Simulation summary

MgB2SeS3 (Cm), +1.5% biaxial strain in the (100) plane / DFT-LDA / V/N: 17.3 Å^3/atom
Rb4TlF5 (I4) / WC / V/N: 22.0 Å^3/atom
Cs2NiPdCoS4 (#12) / N12 / V/N: 25.1 Å^3/atom
Sn6S2Se3Te (#10) / MACE-MPA-0 (machine-learned potential) / V/N: 27.6 Å^3/atom